First-principles data

Calculations on Ga3Co6Nb2Ti [Immm] with r2SCAN+rVV10 (remark: doubtful: it includes the strain energy of another functional's geometry) yield an E_f of -0.4 eV atom⁻¹.
With PBEsol, we obtain for BeSrBaAs2 [Cmc2_1] an E_f of -0.9 eV atom⁻¹.
With r2SCAN+D3(BJ), we obtain for NbWIr6 [P-6m2] an E_f of -0.5 eV atom⁻¹.
With r2SCAN, we obtain for ZnCd3O4 [I4/mmm] an E_f of -1.3 eV atom⁻¹.
With PBEsol, we obtain for CdB2GeO6 [R-3] an E_f of -2.0 eV atom⁻¹.
With TPSS, we obtain for SnGe2Pb2 [Cm] (remark: doubtful: it includes the strain energy of another functional's geometry) an E_f of 0.2 eV atom⁻¹.
With PET-OMAD-S (machine-learned potential), we obtain for Sn2RbCsBr6 [R32] an E_f of -1.3 eV atom⁻¹.
Calculations on Al3GaSc2 [R-3m] with PBEsol yield an E_f of -0.5 eV atom⁻¹.